According to DFT (PBEsol), CdZn4S2Se3 [R3m] has a conduction-band effective mass of 0.11 m₀.
According to DFT (r2SCAN), BaSrCa2P2O [I4mm] (remark: without LO-TO splitting) has a highest Γ-point phonon frequency of 382 cm-1.
According to hybrid DFT (HSE06), Cu2ZnGeTe4 [I-4] (-1% biaxial strain in the (001) plane) has a theoretical smallest valence-to-conduction band gap at the same k-point of 0.857 eV, a strain energy per atom of 1.217 meV atom⁻¹ and a mean in-plane stress σ_∥ (positive = tensile) of -0.713 GPa.
According to DFT (LDA), CuAg2C3N3Se3 [Cm] has a conduction-band effective mass of 0.44 m₀.
According to r²SCAN+D3(BJ), SnHfSSe3 [P3m1] has a conduction-band effective mass of 0.41 m₀.
According to hybrid DFT (HSE06), KZn2AlO4 [I-42m] has a theoretical smallest valence-to-conduction band gap at the same k-point of 3.892 eV and a m_h* (harmonic average over directions) of 2.647 m₀.
At the MS-B86bl level, YGaGe2 [P4/mmm] shows an E_f of -0.51 eV/atom.
According to WC, CsAgTe [P63/mmc] has a m_h* (harmonic average over directions) of 0.126 m₀.
At the DFT (r2SCAN) level, Pb7S2SeTe4 [R3m] (remark: doubtful) shows a c-axis length of 76.56 angstrom.
According to optB86b-vdW, Cu2CdGeSeTe3 [Cm] (+1.5% biaxial strain in the (001) plane, other dimensions held) has a mean density of states in a window of roughly ±0.2 eV centred on E_F of 0.061 states/eV per atom.
According to DFT (r2SCAN), Au2AgNiIn2 [C2] (+3% biaxial strain in the (010) plane, other dimensions held) has a mean density of states in a window of roughly ±0.2 eV centred on E_F of 0.420 states/eV per atom, a strain energy per atom of 19.54 meV atom⁻¹ and a mean in-plane stress σ_∥ (positive = tensile) of 5.195 GPa.
At the HSE12 level, CuGa7 [Fm-3m] (remark: without LO-TO splitting) shows a highest Γ-point phonon frequency of 181 cm-1.
At the PET-OMAD-S+D3(BJ) (machine-learned potential) level, Pt2Br5ClI2 [Cm] shows a bulk elastic modulus of 36 GPa.
At the DFT (r2SCAN) level, InTaO4 [Cmmm] (-1% uniaxial strain along [100]) shows a frequency of the lowest Γ-point optical mode (negative values denote imaginary frequencies) of -37.24 cm-1.
According to hybrid DFT (HSE06), ZnBe4S2Se3 [Imm2] has a theoretical smallest valence-to-conduction band gap at the same k-point of 3.371 eV.
According to DFT (PBEsol), Mo2PdIr5 [Amm2] has a bulk elastic modulus of 349 GPa.
According to DFT (r2SCAN), Ti3TaAl2C2 [P3m1] has an E_f of -0.80 eV/atom.
According to DFT (PBEsol), LuBiO3 [R-3] has a frequency of the lowest Γ-point optical mode (negative values denote imaginary frequencies) of 96.38 cm-1, a κ_l,avg (300 K) of 3.577 W/m-K, a phonon thermal conductivity κ_ph in the plane normal to c at room temperature of 3.790 W/m-K, a lattice thermal conductivity κ_L along c at room temperature of 3.151 W/m-K and a lattice thermal conductivity (κ_xx + κ_yy + κ_zz)/3 at room temperature with one isotope per element of 3.577 W/m-K.
According to DFT (r2SCAN), Cd2Sn2As2BiSb [C2] (at 1 GPa) (remark: without LO-TO splitting) has a highest Γ-point phonon frequency of 208 cm-1.
According to hybrid DFT (HSE06), Rb2Mg2AsBi [P4mm] has a conduction-band effective mass of 0.12 m₀.
According to PET-OMat-S+D3(BJ) (machine-learned potential), In3Al2As3P2 [R3m] has a second-order elastic constant C44 of 26.89 GPa, an isotropic Poisson ratio (VRH) of 0.293, an empirical Vickers hardness estimate of 4.670 GPa, a polycrystalline P-wave velocity of 4.816 km s⁻¹, a transverse acoustic velocity v_T in polycrystalline form of 2.605 km s⁻¹ and a Debye characteristic temperature from elastic data of 296.2 K.
At the DFT (PBEsol) level, Zn2InPN4 [I-4] (remark: doubtful) shows a m_h* (harmonic average over directions) of 0.956 m₀.
At the DFT (r2SCAN) level, In3Ga2As4Sb [R3m] (at 1.5 GPa) shows a theoretical energy band gap of 0.00 eV.
According to TPSS, TiNbF6 [Fm-3m] has a net magnetization of 0.38 μB/atom.